{"formula": "BaHN", "sg": "Pnma", "xc": "GW (G₀W₀@PBE)", "calculated smallest valence-to-conduction band gap at the same k-point [eV]": 2.331}
{"formula": "InAl2As2Bi", "sg": "P3m1", "case": "cell parameters taken from InAl2As2Sb", "xc": "HSE06", "calculated smallest valence-to-conduction band gap at the same k-point [eV]": 0.397}
{"formula": "Ti2Pt2GeSi", "sg": "R3m", "xc": "LDA", "calculated smallest valence-to-conduction band gap at the same k-point [eV]": 1.137}
{"formula": "Al7As6Sb", "sg": "R3m", "xc": "r2SCAN50+SOC", "calculated smallest valence-to-conduction band gap at the same k-point [eV]": 3.515}
{"formula": "Pb3SnSeTe3", "sg": "P4/mmm", "xc": "HISS+SOC", "calculated smallest valence-to-conduction band gap at the same k-point [eV]": 0.427}
{"formula": "6H-SiC", "sg": "P63mc", "xc": "DD-PBE0", "calculated smallest valence-to-conduction band gap at the same k-point [eV]": 4.189, "measured": "SiC (3C, F-43m): smallest direct gap = 6.0 eV (298 K)"}
{"formula": "HfAuAl", "sg": "F-43m", "case": "+1% (001) biaxial strain", "xc": "DD-r2SCANH", "calculated smallest valence-to-conduction band gap at the same k-point [eV]": 1.099}
{"formula": "TeSe2", "sg": "C2", "case": "under uniaxial strain of -3% in the [010] direction, other dimensions fixed", "xc": "HSE06+D3", "calculated smallest valence-to-conduction band gap at the same k-point [eV]": 1.705, "strain energy E_s [meV/atom]": 1.881, "uniaxial stress (+ tensile, − compressive) [GPa]": -0.609}
{"formula": "La2AsN", "sg": "P4/mmm", "xc": "TASK", "calculated smallest valence-to-conduction band gap at the same k-point [eV]": 0.271}
{"formula": "Li2AgBiS4", "sg": "I-42m", "xc": "r2SCAN+D4", "calculated smallest valence-to-conduction band gap at the same k-point [eV]": 0.781}
{"formula": "magnesium metaphosphate", "sg": "C2/m", "case": "cell parameters taken from MgAs2O6", "xc": "PBEsol", "calculated smallest valence-to-conduction band gap at the same k-point [eV]": 4.500}
{"formula": "Pb2BiNbO6", "sg": "C2/m", "xc": "LDA", "calculated smallest valence-to-conduction band gap at the same k-point [eV]": 1.765}